| compound | space group | system | method | result | lab value |
|---|---|---|---|---|---|
| Ba₂YInAg₂S₂Se₄ | C2/m, No. 12 | +0.75% axial strain in the [100] direction | HSE | lattice constant a 13.98 Å; unit-cell edge length b 4.192 Å; cell length c 10.57 Å; ρ_calc 5.759 g/cm³; mean NN distance 2.718 Å; shortest S–neighbor distance in the first coordination shell 2.544 Å | - |
| Ti₂CrN | P6₃/mmc, No. 194 | - | r²SCAN | lattice constant a 2.944 Å; cell length c 13.65 Å; ρ_calc 5.241 g/cm³; mean NN distance 2.260 Å | - |
| Ni₃B₂ | P4/mbm, No. 127 | P = 6 GPa | r²SCAN | lattice constant a 5.331 Å; cell length c 2.863 Å; ρ_calc 8.069 g/cm³; mean NN distance 2.008 Å | Ni3B2 (phase not stated) at ambient pressure: density = 7.5 g/cm³ (pycnometric) |
| C16H10ZnN4S4 | C2 | +2% biaxial strain in the (010) plane | r²SCAN+D3(BJ) | lattice constant a 23.00 Å; unit-cell edge length b 4.855 Å; cell length c 8.089 Å; ρ_calc 1.764 g/cm³; mean NN distance 1.254 Å; shortest H–neighbor distance in the first coordination shell 1.082 Å | - |
| Fe₂Co₃Ge | P-3m1, No. 164 | - | r²SCAN | lattice constant a 4.024 Å; cell length c 9.886 Å; ρ_calc 8.653 g/cm³; mean NN distance 2.451 Å | - |
| V12As3P | Fm-3 | - | r²SCAN | lattice constant a 9.368 Å; ρ_calc 7.004 g/cm³; mean NN distance 2.391 Å | - |
| MgCdHg2Te4 | I-42m | - | GGA-PBEsol | lattice constant a 6.502 Å; cell length c 12.94 Å; ρ_calc 6.364 g/cm³; mean NN distance 2.800 Å | - |
| PbCd3SeTe3 | Pmm2 | +0.5% biaxial strain in the (001) plane | HSE | lattice constant a 4.734 Å; unit-cell edge length b 9.299 Å; cell length c 6.658 Å; ρ_calc 5.701 g/cm³; mean NN distance 2.798 Å; shortest Se–neighbor distance in the first coordination shell 2.695 Å | - |
| Cu₃PSe₄ | I-42m, No. 121 | - | GGA-PBEsol | lattice constant a 5.465 Å; cell length c 10.77 Å; ρ_calc 5.551 g/cm³; mean NN distance 2.327 Å | - |
| SiGe₃N₄O₂ | P1, No. 1 | +3% (001) biaxial strain | HSE | lattice constant a 5.204 Å; unit-cell edge length b 5.587 Å; cell length c 5.368 Å; ρ_calc 3.997 g/cm³; mean NN distance 1.736 Å; shortest N–neighbor distance in the first coordination shell 1.741 Å | - |
| Ca₆CTeCl₆ | P4/mmm, No. 123 | - | r²SCAN | lattice constant a 5.739 Å; cell length c 11.31 Å; ρ_calc 2.642 g/cm³; mean NN distance 2.720 Å | - |
| NbMnFe | Imma, No. 74 | -1% axial strain in the [100] direction | r²SCAN | lattice constant a 4.625 Å; unit-cell edge length b 4.858 Å; cell length c 6.748 Å; ρ_calc 8.925 g/cm³; mean NN distance 2.477 Å; shortest Mn–neighbor distance in the first coordination shell 2.312 Å | - |
| rutile-type WO₂ | - | P = 4.5 GPa | r²SCAN | lattice constant a 4.958 Å; cell length c 2.671 Å; ρ_calc 10.92 g/cm³; mean NN distance 1.960 Å; shortest O–neighbor distance in the first coordination shell 1.960 Å; longest O bond length in the first coordination shell 2.043 Å | WO2 (δ, P21/c) at ambient pressure: density = 10.82 g/cm³ (theoretical (X-ray) density) |
| CaC2 | I4/mmm | at 2 GPa | GGA-PBEsol | lattice constant a 3.776 Å; cell length c 6.308 Å; ρ_calc 2.367 g/cm³; mean NN distance 1.681 Å; shortest C–neighbor distance in the first coordination shell 1.260 Å; longest C bond length in the first coordination shell 1.260 Å | CaC2 (I4/mmm) at ambient pressure: a = 3.88 Å; CaC2 (tetragonal, I4/mmm) at ambient pressure: density = 2.22 g/cm³ (298 K) |
| VSn₂PtSe₈ | P3m1, No. 156 | +0.8% axial strain in the [0001] direction | rVV10 | lattice constant a 3.816 Å; cell length c 23.23 Å; ρ_calc 6.321 g/cm³; mean NN distance 2.667 Å; shortest V–neighbor distance in the first coordination shell 2.588 Å; longest V bond length in the first coordination shell 2.614 Å | - |
| Zn₄SiGe₃As₈ | C2, No. 5 | - | r²SCAN | lattice constant a 7.986 Å; unit-cell edge length b 11.22 Å; cell length c 8.010 Å; ρ_calc 5.123 g/cm³; mean NN distance 2.395 Å; ∠(a, c) of the conventional cell 90.04 ° | - |